LAK on r2SCAN geometries gives an O atom (bonded to 1 In and 3 Zn; 3.04 Å from the defect) at interstitial H (charge +1; as a hydroxyl; nearest metals Ga at 2.4 Å, Zn at 2.4 Å, Zn at 2.6 Å, Zn at 2.9 Å and Zn at 3.2 Å) in a-InGaZnO4 (cooling rate 270 K/ps) (remark: such values missed their lab check; a learned potential made the glass) a C_Q(¹⁷O) of 1.07 MHz.